Calculated properties

Task: estimate the rVV10 result for C2H7N3O2 (space group P-1).
Answer: electron effective mass 3.35 electron masses

Task: estimate the rev-vdW-DF2 result for SrBi2O4 (space group C2/m) (-3% biaxial strain in the (100) plane).
Answer: electron effective mass 0.60 electron masses

Q: What does DFT (LDA) give for Hf₂Zr₂S₅Se₃ (space group Pm) (applied [100]–[010] shear of +3%)?
A: The electron effective mass is 0.41 electron masses.

Q: What does HSE03 give for C₁₀H₈I₂N₂Pt (space group C2/c) (4 GPa) (remark: doubtful)?
A: The electron effective mass is 2.41 electron masses.